CoPd3Si8(111) surface (space group Pm-3m), without spin polarization by r2SCAN => vacuum work function 4.86 eV